Simulation summary

Q: What does PBEsol on HSE06 geometries give for Si on C's site (charge 0; 0.4 Å into the 4H-SiC from the interface at the C face (000-1) of 4H-SiC; nearest its centre are Si at 0.0 Å, Si at 2.2 Å and Si at 2.2 Å) in a stack of 4H-SiC with SiO$_2$ films on its polar faces (remark: atoms' shifts narrowly missed their lab check; one small model of the interface)?
A: The initial-state C 1s binding-energy shift caused by the defect (one atom 3.2 Å from the defect's centre, the 3rd highest in value of 3 sorts there) is -0.18 eV, the initial-state C 1s binding-energy shift caused by the defect (mean over 3 atoms 3.2 Å from the defect's centre, the 2nd highest in value of 3 sorts there) is -0.10 eV, the initial-state C 1s binding-energy shift caused by the defect (mean over 2 atoms 3.2 Å from the defect's centre, the highest in value of 3 sorts there) is 0.07 eV and the initial-state C 1s binding-energy shift caused by the defect (one atom 3.3 Å from the defect's centre) is 0.02 eV.